Simulation summary

With DFT (PBEsol), we obtain for trigonal Cu3RbTeSe (P3m1) a calculated VBM–CBM gap of 1.0 eV.